First-principles data

crystal; space group; case; theory; remark; average distance between the defect Be atom and 3 neighboring N atoms [Å]; total spin moment m_spin [μ_B]
wurtzite GaN; P63mc; As on N's site next to Be on Ga's site, charge +1, Cs symmetry; r2SCAN; "the structure may be metastable in r2SCAN; the structure changed as it relaxed"; 1.702; 0